crystal, system, functional, remark, dissociation energy at 0 K [eV]
gas-phase dissociation Ir(hfac)(CO)2⁻ → Ir(CO)2⁻ + hfac, hfac: hexafluoroacetylacetonato, ωB97M-V//ωB97X-D3(BJ), not checked against measurements, 4.95
gas-phase dissociation Ir(allyl)(CO)2⁺ → Ir(allyl)(CO)⁺ + CO, -, ωB97M-V//ωB97X-D3(BJ), not checked against measurements; far from the other functionals, 1.89
the gas-phase dissociation mmp⁺ (rearranged) → CH3OCH2C(CH3)2⁺ + O, parent molecule: 1-methoxy-2-methyl-2-propoxyl radical, ωB97M-V//ωB97X-D3(BJ), not checked against measurements, 5.08
gas-phase dissociation 2-C5F8⁺ → CF3CF2CCCF2⁺ + F, parent molecule: octafluoro-2-pentyne, ωB97M-V//ωB97X-D3(BJ), not checked against measurements, 1.77
the gas-phase dissociation SnMe3(NMe2)⁻ → SnMe3 + NMe2⁻, -, ωB97M-V//ωB97X-D3(BJ), not checked against measurements; the ion is at best metastable, 1.76
gas-phase dissociation SiCl2(OMe2)⁻ (in loosely held pieces) → SiCl(OMe2)⁻ (as loosely held pieces) + Cl, -, ωB97M-V//ωB97X-D3(BJ), not checked against measurements, 4.53
gas-phase dissociation RhCp(CO)⁻ → Rh(CO) + Cp⁻, -, ωB97M-V//ωB97X-D3(BJ), "not checked against measurements; unsure, as CCSD(T) disagrees", 2.50
gas-phase dissociation Ni(CNMe)⁺ → Ni⁺ + CNMe, CNMe: methyl isocyanide, ωB97M-V//ωB97X-D3(BJ), "not checked against measurements; unsure, as CCSD(T) disagrees", 3.03
gas-phase dissociation Ru(Me-amd)2(CO)2⁻ → Ru(Me-amd)(CO)2 + Me-amd⁻, "Me-amd: N,N'-dimethylacetamidinato", ωB97M-V//ωB97X-D3(BJ), not checked against measurements, 1.61
the gas-phase dissociation Zn(CF3)2⁻ → Zn(CF3) + CF3⁻, -, ωB97M-V//ωB97X-D3(BJ), not checked against measurements, 2.30
gas-phase dissociation TeH(iPr)⁻ (in loosely held pieces) → Te(iPr)⁻ + H, -, ωB97M-V//ωB97X-D3(BJ), not checked against measurements, 1.10
gas-phase dissociation IrCp(thf)⁺ → Ir(thf)⁺ (rearranged) + Cp, thf: tetrahydrofuran, ωB97M-V//ωB97X-D3(BJ), not checked against measurements, 3.55